Simulation summary

We ran HSE06 on Li5HF4 (R-3m, no. 166) ((0001) plane strained biaxially by +4.5%) and found that its calculated band gap is 6.40 eV.
When Ni2Se (Cmcm, no. 63) (+2% strain applied along the [001] axis) is calculated with HSE06, the calculated band gap is 0.00 eV.
When TiGa7 (Fm-3m, no. 225) ((001) plane strained biaxially by +0.5%) is calculated with HSEsol, the calculated band gap is 0.00 eV.
When Fe9Al2Ga (C2/m) (C2/m order) is calculated with SOGGA, the calculated band gap is 0.00 eV.
When Bi4Se3 (C2/m, no. 12) is calculated with PBEsol, the calculated band gap is 0.00 eV.
When TbHO2 (P21/m, no. 11) is calculated with HSE06, the calculated band gap is 4.53 eV.
We ran HSE06 on Li2CaAsP (Fmm2, no. 42) (ordered, space group Fmm2) (remark: doubtful) and found that its calculated band gap is 0.21 eV.
When HgGeSe (P3m1, no. 156) is calculated with LDA, the calculated band gap is 0.00 eV.
When Mn2Zr2CSi2 (I4/mmm, no. 139) is calculated with HSEsol, the calculated band gap is 0.00 eV.
Experiment gives TiO2 (TiO2 (B), C2/m) a band gap of 3.0 eV (n-type). We ran r²SCAN on TiO2(B) (C2/m) (+4.5% shear strain between [001] and [010]) and found that its calculated band gap is 3.17 eV.
When CoNi4Al5 (P3m1, no. 156) (P = 4 GPa) is calculated with PBEsol, the calculated band gap is 0.00 eV.
When KHS (Pmm2, no. 25) is calculated with rev-vdW-DF2, the calculated band gap is 2.64 eV.